bare W(110) versus amorphous SiO2 with 4.1 OH per nm², initial uptake of dichlorobis(cyclopentadienyl)hafnium after the inhibitor acetic acid (100 Pa; a layer with a one-molecule gap in each cell wherever it stays), precursor at 10 Pa by transition-state theory on r²SCAN+rVV10 (no better than guessing on published processes) (remark: this method missed its lab check on sticking probabilities; first steps on ideal surfaces, not a film's selectivity; one patch of a glass that a learned potential made; the reference surface relaxed to a lower form; the slab has a lower form; this approach missed its lab check on selectivity; uptake on SiO2 may be too high; uptake on W(110) is rough) -> log10 of the W(110)/SiO2 uptake rate ratio at 150 °C -15.9